| compound | symmetry | system | theory | remark | E_f [eV] |
|---|---|---|---|---|---|
| Fe2MgP2O8 | P1 | neutral O vacancy (site 7 of 8), relative to the pure elements, supercell of 26 atoms | WC | doubtful: it includes the strain energy of another functional's geometry | 4.43 |
| Zn2Cu2Ca3Sb4 | P-3m1 | neutral Cu vacancy, relative to the pure elements, supercell of 44 atoms | PET-MAD-S 1.6 (machine-learned potential) | - | 0.22 |
| RuLiO3 | C2/m | neutral Ru-on-Li antisite defect, relative to the pure elements, supercell of 30 atoms | HSE06 | doubtful: it includes the strain energy of another functional's geometry | 1.34 |
| Nb3TiCN3 | Pm-3m | neutral Nb-on-Ti antisite defect, relative to the pure elements, supercell of 32 atoms | SevenNet-l3i5 (machine-learned potential) | - | 1.68 |